When 2H-WSe2 (P63/mmc) with 6.25% of the Se atoms replaced by Br (2.0×10²¹ cm⁻³) (layered crystal in bulk form, neutral dopant superlattice, r2SCAN+rVV10 cell parameters of the undoped host, SOC excluded) is calculated with LAK on r2SCAN+rVV10 geometries (remark: not checked against measurements), the dopant-induced energy shift of the lowest level arising from conduction-band-edge splitting in the majority-spin channel is -0.647 eV, the spectral weight carried by the lowest component of the split majority-spin conduction band edge is 19 %, the doping-induced conduction band edge shift ΔEc for the second split level from the bottom (majority spin) is -0.224 eV, the majority-spin spectral weight of the second-lowest split conduction-band-edge level is 55 %, the energy shift with doping of the third-lowest level split from the conduction band edge (majority spin) is 0.210 eV and the majority-spin weight of the third-lowest level split from the CBM is 14 %.